Simulation summary

At the r2SCAN level, TaNb2Ge (P42/mmc, No. 131) shows an ω_log (r2SCAN) of 14.2 meV, a clean-limit London penetration depth (r2SCAN) of 83 nm, an intrinsic coherence length ξ_0 from r²SCAN of 8 nm, a relative spread of the superconducting gap Δ_k across the Fermi surface in r2SCAN of 39 % and a λ⟨ω²⟩ (r2SCAN) of 403 meV².

At the r2SCAN level, YRh3B2 (P6/mmm, No. 191) shows an ω_log (r2SCAN) of 13.5 meV, a clean-limit London penetration depth (r2SCAN) of 53 nm, an intrinsic coherence length ξ_0 from r²SCAN of 100 nm, a relative spread of the superconducting gap Δ_k across the Fermi surface in r2SCAN of 96 %, a λ⟨ω²⟩ (r2SCAN) of 429 meV² and a superconducting thermodynamic critical field B_c at T = 0 K of 47 mT.

According to r2SCAN, La3PbO (Pm-3m, No. 221) has an ω_log (r2SCAN) of 10.6 meV, a clean-limit London penetration depth (r2SCAN) of 56 nm, an intrinsic coherence length ξ_0 from r²SCAN of 92 nm, a relative spread of the superconducting gap Δ_k across the Fermi surface in r2SCAN of 27 %, a λ⟨ω²⟩ (r2SCAN) of 173 meV² and a depairing current density J_d of the defect-free crystal of 35 MA/cm².

According to r2SCAN, Tl7Se8 (Fm-3m) has an ω_log (r2SCAN) of 7.1 meV, a clean-limit London penetration depth (r2SCAN) of 59 nm, an intrinsic coherence length ξ_0 from r²SCAN of 117 nm, a relative spread of the superconducting gap Δ_k across the Fermi surface in r2SCAN of 28 % and a λ⟨ω²⟩ (r2SCAN) of 84 meV².

At the r2SCAN level, Zr6OsPb2 (P-62m, No. 189) shows an ω_log (r2SCAN) of 8.8 meV, a clean-limit London penetration depth (r2SCAN) of 86 nm, an intrinsic coherence length ξ_0 from r²SCAN of 21 nm, a relative spread of the superconducting gap Δ_k across the Fermi surface in r2SCAN of 44 % and a λ⟨ω²⟩ (r2SCAN) of 166 meV².

At the r2SCAN level, YMgRh4 (P63mc, No. 186) shows an ω_log (r2SCAN) of 15.7 meV and a λ⟨ω²⟩ (r2SCAN) of 93 meV².

According to r2SCAN, SrAgAl (P213, No. 198) has an ω_log (r2SCAN) of 9.1 meV and a λ_ep⟨(ħω)²⟩ of 58 meV².

At the r2SCAN level, Li5MgSi2 (P-4m2, No. 115) shows an ω_log (r2SCAN) of 26.1 meV and a λ⟨ω²⟩ (r2SCAN) of 297 meV².

At the r2SCAN level, PtCuBe2 (Fm-3m, No. 225) shows an ω_log (r2SCAN) of 16.6 meV, a clean-limit London penetration depth (r2SCAN) of 27 nm, an intrinsic coherence length ξ_0 from r²SCAN of 735 nm, a relative spread of the superconducting gap Δ_k across the Fermi surface in r2SCAN of 29 % and a λ⟨ω²⟩ (r2SCAN) of 430 meV².

According to r2SCAN, ZrReTc (Imma) has an ω_log (r2SCAN) of 13.7 meV, a clean-limit London penetration depth (r2SCAN) of 62 nm, an intrinsic coherence length ξ_0 from r²SCAN of 10 nm, a relative spread of the superconducting gap Δ_k across the Fermi surface in r2SCAN of 30 % and a λ⟨ω²⟩ (r2SCAN) of 377 meV².

At the r2SCAN level, Li2PdSi2 (I41/amd, No. 141) shows an ω_log (r2SCAN) of 21.5 meV, a clean-limit London penetration depth (r2SCAN) of 41 nm, an intrinsic coherence length ξ_0 from r²SCAN of 813 nm, a relative spread of the superconducting gap Δ_k across the Fermi surface in r2SCAN of 47 % and a λ⟨ω²⟩ (r2SCAN) of 348 meV².

At the r2SCAN level, LaPtSi3 (I4mm, No. 107) shows an ω_log (r2SCAN) of 20.2 meV, a clean-limit London penetration depth (r2SCAN) of 51 nm, an intrinsic coherence length ξ_0 from r²SCAN of 2147 nm and a λ⟨ω²⟩ (r2SCAN) of 280 meV².

At the r2SCAN level, CaC6 (P6/mmm, No. 191) shows an ω_log (r2SCAN) of 25.9 meV, a clean-limit London penetration depth (r2SCAN) of 46 nm, an intrinsic coherence length ξ_0 from r²SCAN of 28 nm, a relative spread of the superconducting gap Δ_k across the Fermi surface in r2SCAN of 44 % and a λ⟨ω²⟩ (r2SCAN) of 4570 meV².

According to r2SCAN, SrAuSi3 (I4mm, No. 107) has an ω_log (r2SCAN) of 18.7 meV, a clean-limit London penetration depth (r2SCAN) of 47 nm, an intrinsic coherence length ξ_0 from r²SCAN of 636 nm, a relative spread of the superconducting gap Δ_k across the Fermi surface in r2SCAN of 53 % and a λ⟨ω²⟩ (r2SCAN) of 310 meV².

At the r2SCAN level, ZrAs2 (P4/nmm) shows an ω_log (r2SCAN) of 16.2 meV, a clean-limit London penetration depth (r2SCAN) of 46 nm, an intrinsic coherence length ξ_0 from r²SCAN of 503 nm, a relative spread of the superconducting gap Δ_k across the Fermi surface in r2SCAN of 42 % and a λ⟨ω²⟩ (r2SCAN) of 184 meV².

At the r2SCAN level, Y2RhIr (Fm-3m, No. 225) shows an ω_log (r2SCAN) of 12.3 meV and a λ⟨ω²⟩ (r2SCAN) of 18 meV².